Formula & Space group & System & Theory & Remark & ⁵⁵Mn quadrupole coupling constant C$_{Q}$ [MHz] \\
\hline
bixbyite In2O3 & Ia-3 & Mn on In's site, charge 0, spin 2, on the In site with 6 O at a mean 2.19 Å, about C2 symmetry, nucleus: Mn with 6 O at 1.93 to 2.30 Å, part of the defect and with the most spin & PBEsol on HSE06 geometries & not checked against measurements & 0.54 \\
Si (silicon) & - & interstitial Mn atom paired with substitutional B, charge 0, spin 2, about Cs symmetry, nucleus: Mn with 1 B at 2.25 Å and 9 Si at 2.41 to 2.81 Å, part of the defect and with the most spin & PBEsol on HSE06 geometries & not checked against measurements & -22.7 \\
monoclinic HfO2 & P21/c & Mn on Hf's site, charge 0, spin 3/2, about C1 symmetry, nucleus: Mn with 6 O at 1.84 to 2.16 Å, part of the defect and with the most spin & r2SCAN on HSE06 geometries & not checked against measurements; the sign means little, as η is near 1 & 15.0 \\
InGaZnO4 & P2/m & Mn on Ga's site, Ga and Zn ordered in rows, charge 0, spin 2, about Cs symmetry, nucleus: Mn with 5 O at 1.90 to 1.97 Å, part of the defect and with the most spin & r2SCAN on HSE06 geometries & not checked against measurements & 52.0 \\
4H-silicon carbide & - & Mn on the Si site, 4H polytype, charge -1, spin 2, on the quasi-cubic site of Si, about Cs symmetry, nucleus: Mn with 4 C at 2.01 to 2.04 Å, part of the defect and with the most spin & PBEsol on HSE06 geometries & not checked against measurements & 68.8 \\
ZnO (zinc(II) oxide) & - & Mn on the Zn site, charge +2, spin 3/2, about Cs symmetry, nucleus: Mn with 4 O at 1.77 to 1.82 Å, part of the defect and with the most spin & r2SCAN on HSE06 geometries & not checked against measurements & 64.5 \\